First-principles data

Compound  System  Method  Remark  Result
a-Si₃N₄ with an areal density of 4.3 per nm² for NH₂ and 4.3 per nm² for NH  reaction N-H* + MoCl5 → N-MoCl4* + HCl at a full inhibitor layer of 1,2-ethanedithiol (bound by ethanedithiol + NH2* → C2H5S2* + NH3; 3.4 per nm²), less one molecule per cell,, 1.16 nm² cell, gas at 10 Pa  transition-state theory on r2SCAN+rVV10  not checked against measurements; an unconfirmed saddle; its edge-sharing tetrahedra may be unusually reactive; one patch of a glass that a learned potential made; the reference layer relaxed to a lower form; the slab has a lower form; with estimated vibrations  log10 of the first-order pre-exponential factor for reaction of the adsorbed species in s⁻¹ at 400 °C 11.7; log10 of the forward rate constant from the adsorbed state (s⁻¹) at 400 °C 1.6
α-cristobalite SiO2(101) with 4.9 single silanols per nm²  etch step (*O)2Si(OH)2 + H3PO4(g) → (*O)Si(OH)2(OPO(OH)2) + *OH (H3PO4 breaking the Si-O back bond; once the site has reacted with 1 H2O), 1.63 nm² cell  transition-state theory on rev-vdW-DF2//r2SCAN+rVV10  r2SCAN+rVV10 missed its lab check on barriers; a higher saddle may lie on the way; the saddle may be that of another motion  log10 of the rate of passing over the activation barrier in s⁻¹ per available site, gas reactant at 1 Torr, 600 °C -0.8; log10 of the surface reaction rate constant in s⁻¹ at 25 °C, from the adsorbed state -9.8; log10 of the surface reaction rate constant in s⁻¹ at 250 °C, from the adsorbed state -0.5; log10 of the surface reaction rate constant in s⁻¹ at 600 °C, from the adsorbed state 4.4